With PET-OMat-S (machine-learned potential), we obtain for orthorhombic ordered Tl3Si0.5Ge0.5F7 (Cmmm, No. 65) (biaxially strained by -1.2% in the (100) plane) a strain energy of 0.828 meV/atom and a direction-averaged in-plane stress σ_ip (positive for tension) of -0.620 GPa.